Computed values

We ran r2SCAN ΔSCF on r2SCAN+rVV10 geometries on an O atom (bonded to V; accepting an H bond from O) of intact adsorbed VOCl3 on α-cristobalite SiO2(101) with 4.9 single silanols per nm² (coverage 0.61 per nm²) (remark: not checked against measurements) and found that its core-level O 1s binding-energy shift (relative to O bonded to V in gaseous VOCl3) is -0.89 eV, its initial-state part of the O 1s shift (relative to O bonded to V in gaseous VOCl3) is -0.05 eV and its final-state (screening) part of the O 1s shift (relative to O bonded to V in gaseous VOCl3) is -0.84 eV.
We ran PBEsol on HSE06 geometries on Sb on Si's site next to a vacancy of Si in diamond cubic Si in Fd-3m (charge -2, spin 1/2, about D3d symmetry, nucleus: Si with 4 Si at 2.36 to 2.38 Å, 3.95 Å from the atom with the most spin, mean of 6 alike) (remark: probably depends on the cell's size; sensitive to the k-mesh) and found that its net spin on the atom (in its Voronoi cell) is 0.009 electrons.
We ran ωB97M-V/SMD//B3LYP-D4 on the first transition state in the aqueous cleavage of the Ga-O bond of [Ga(OH)3-OSi(OH)3]⁻ (a cluster model of a silicate of Ga) by F⁻ (3 further explicit waters, etchant at 1 mol/L, a path on which the metal first binds the new group; at this point: Ga-F forms) (remark: continuum solvation is poor at so high a charge) and found that its Ga-O Wiberg bond order (bond to the leaving group) is 0.56, its intrinsic atomic orbital charge on the central Ga is 1.28 e, its intrinsic atomic orbital charge on the leaving O is -1.04 e and its Ga-F Wiberg bond order (forming bond) is 0.23.
When the splitting of a free ZnFCl molecule into neutral ZnF and Cl fragments is calculated with B2GP-PLYP-D3(BJ)//ωB97X-D3(BJ) (remark: not checked against measurements), the bond dissociation energy at 0 K is 4.29 eV.
When the gas-phase dissociative electron attachment e⁻ + PH2Cl → PH2 + Cl⁻ is calculated with CCSD(T)//ωB97X-D3(BJ) (remark: not checked against measurements), the thermochemical threshold energy at 0 K is -0.28 eV.
When an O atom (bonded to 2 In and 1 Zn; 3.57 Å from the defect) at interstitial H (charge +1; as a hydroxyl; nearest metals Zn at 2.4 Å, Zn at 2.5 Å, In at 2.8 Å, Ga at 3.0 Å and In at 3.1 Å) in amorphous phase of In-Ga-Zn-O with 2:1:2 cation stoichiometry is calculated with DFT (r2SCAN) (remark: not checked against measurements; a learned potential made the glass; without the cell's charged background, about 0.2 eV higher per unit of positive charge; with the core hole its sign may differ), the initial-state O 1s binding-energy shift (relative to its element's mean in the defect-free film) is -0.17 eV and the initial-state O 1s binding-energy shift (relative to the same atom without the defect) is 0.21 eV.
We ran DFT (LDA) on polar orthorhombic (Pca21) HfO2 with Al on 12.5% of the cation sites, Ce on 6.25% of the cation sites and compensating vacancies on 3.12% of the O sites (stress-free, one quasi-random Hf26Al4Ce2O62 cell, single domain, axis 1 the long one and 3 along the polarization as counted from fluorite) (remark: not checked against measurements) and found that its piezoelectric constant d33,f of a clamped film (along c) is -7.06 pm/V.
When the aqueous ligand substitution [Ru(H2O)6]³⁺ + C2H6O2 → [Ru(C2H6O2)(H2O)4]³⁺ + 2 H2O (ligand, in any protonation state: ethylene glycol) is calculated with r2SCAN-D4/SMD//B3LYP-D4 with no outer waters (remark: the same calculation in ωB97M-V/SMD missed its lab check; the method's mean absolute error on like measurements is 8.8 log units), the log10 of the binding constant at 25 °C is 2.0.
We ran r2SCAN-D4/SMD//B3LYP-D4 on Si–N bond scission in aqueous Si(NH2)3-N(CH3)SiH3, a molecular model of SiCN, by H2O with the aid of H3PO4 (explicit solvation by 3 further H2O, 1 mol dm⁻³ etchant, by an associative mechanism) (remark: this method missed its lab check; in ωB97M-V/SMD it lies below a neighboring minimum, so is no barrier from that side) and found that its Gibbs energy of the fifth transition state relative to the separated reactants (2 H transfers, 25 °C) is -68.3 kJ/mol, its Gibbs energy of the seventh transition state relative to the separated reactants (H transfer, 25 °C) is -63.9 kJ/mol and its Gibbs energy of the eighth transition state relative to the separated reactants (H transfer, 25 °C) is -56.2 kJ/mol.
We ran r2SCAN-D4//ωB97X-D3(BJ) on gas-phase SiH3(OCH2CF3) fragmentation yielding SiH3 and OCH2CF3 (remark: not checked against measurements) and found that its bond dissociation energy at 0 K is 4.40 eV.
We ran r2SCAN with HSE06 band edges on Ba on Si's site in zinc-blende GeSi in F-43m (remark: a charge may not be stable; not converged with the cell's size) and found that its transition level above valence band (-1/-2) is 1.00 eV and its transition level below conduction band (-1/-2) is 0.09 eV.
We ran r2SCAN + T-matrix and Boltzmann transport on a substitutional H impurity at the N site in aluminium nitride (AlN) (defect charge -1, spin moment 1 μ_B, off-center H in a vacancy-interstitial-like configuration, scattering by free carriers excluded, direction-averaged) (remark: this method missed its lab check on dopants that give free carriers; the defect's scattering is probably a little low; leaves out scattering by the defect's spin or reorientation; the change in the bonds probably reaches beyond the atoms calculated; rough, as it's largely extrapolated to long waves) and found that its lattice thermal conductivity at 300 K (1e21 defects/cm³) is 30.4 W/(m K).
When gaseous Mo(MeCp)(CO)2(NO) (name: dicarbonyl(methylcyclopentadienyl)(nitrosyl)molybdenum) is calculated with B2GP-PLYP-D3(BJ)//ωB97X-D3(BJ) (remark: not checked against measurements; spin-contaminated), the adiabatic electron affinity is 0.22 eV and the anion vertical detachment energy is 1.01 eV.
When the initial uptake of tricarbonyl(trimethylenemethane)ruthenium after the inhibitor C6H6 (100 Pa; a layer with a one-molecule gap in each cell wherever it stays) on bare Ru(0001) vs. methylated a-SiO2 as a SiOCH model (2.8 nm⁻² Si-CH3, 1.4 nm⁻² OH) (precursor supplied at 10 Pa) is calculated with transition-state theory on r2SCAN+rVV10 (no better than guessing on published processes) (remark: this method missed its lab check on sticking probabilities; first steps on ideal surfaces, not a film's selectivity; one patch of a glass that a learned potential made; the limits are for a further step that takes 1 s or no time; the slab may have a lower form; this approach missed its lab check on selectivity; uptake on Ru(0001) may be too high; uptake on SiOCH may be too low), the lower limit of log10 of the uptake rate on Ru(0001) over that on SiOCH (250 °C) is 9.7 and the upper limit of log10 of the uptake rate on Ru(0001) over that on SiOCH (250 °C) is 11.1.
When the reaction CH2C(O)CHCHC(CC)CC* → CH2C(O)CHCC(CC)CC* + H* on Ru(10-11) is calculated with RPBE//rev-vdW-DF2, the activation barrier from the adsorbed reactant is 0.96 eV.
When gaseous CHFI2 (name: fluorodiiodomethane) is calculated with B2GP-PLYP-D3(BJ)//ωB97X-D3(BJ) (remark: not checked against measurements; spin-contaminated), the anion vertical detachment energy is 2.69 eV.
When a 3-layer stack of MoS2 in AbA BaB AbA stacking (sites lettered from the bottom, anions in capitals) is calculated with rev-vdW-DF2 (remark: not checked against measurements), the valence band maximum relative to the vacuum above is -5.619 eV and the conduction band minimum relative to the vacuum above is -4.552 eV.
We ran r2SCAN+rVV10 on zinc blende Al0.75Sc0.25N with Ca on 2.08% of the cation sites and Zr on 2.08% of the cation sites (stress-free, one quasi-random Al34Sc12ZrCaN48 cell) and found that its effective coordination number of Zr is 4.0, its mean bond length of Zr is 2.061 Å, its effective coordination number of N is 3.8 and its mean bond length of N is 1.942 Å.
When an O atom (bonded to 3 In and 1 Ga; 2.89 Å from the defect) at an O vacancy holding one H (charge -1; as H on metal; the missing O was bonded to 2 In, 1 Ga and 1 Zn; nearest metals Ga at 1.9 Å, Zn at 1.9 Å, In at 2.1 Å, In at 2.3 Å and In at 3.7 Å) in amorphous In-Ga-Zn oxide (In:Ga:Zn = 3:1:2) is calculated with HSE06 on r2SCAN geometries (remark: such values missed their lab check; a learned potential made the glass; metals trap two of the electrons, and in HSE06 such forms are almost never as stable as charge +1), the quadrupole coupling C_Q of ¹⁷O is 3.95 MHz.
We ran PBEsol + Boltzmann transport with electron-phonon scattering on metallic silver (Ag) (remark: the same calculation in r2SCAN missed its lab check on Hall coefficients for a constant mean free path) and found that its ordinary weak-field Hall coefficient at 295 K (negative if electron-like) is -0.749 ×10⁻¹⁰ m³/C and its phonon-limited Hall mobility at 295 K is 47 cm²/(V s).
We ran rev-vdW-DF2 on CH3NC(CH3)O_ads on nickel (111) and found that its net Bader charge on the adsorbate is -0.48 e, its work function change on adsorption (one adsorbate per 0.85 nm²) is -1.05 eV and its highest harmonic wavenumber of the adsorbate is 3066 cm-1.
We ran r2SCAN on HSE06 geometries on the complex formed by a H interstitial defect and a H interstitial defect in alpha-aluminium oxide (charge +1, spin 1/2, about C1 symmetry, nucleus: O with 1 H at 1.76 Å and 4 Al at 1.87 to 2.01 Å, 1.76 Å from the atom with the most spin) (remark: this charge is never the stable one; in a test radical the isotropic part was over 25% off the all-electron value) and found that its isotropic ¹⁷O hyperfine coupling a is -60.3 MHz and its axial ¹⁷O hyperfine coupling b (A∥ = a + 2b) is -16.8 MHz.
When a free-standing 2.38 nm thick (111) film of Au in Fm-3m (10 atomic layers) is calculated with DFT (r2SCAN), the density of states at the Fermi level is 0.282 states/(eV atom).
We ran ωB97M-V//ωB97X-D3(BJ) on LiBr⁺ + LiBr⁻ pair formation from an isolated [LiBr]2 molecule under electron impact (remark: not checked against measurements) and found that its thermochemical threshold energy at 0 K is 10.47 eV.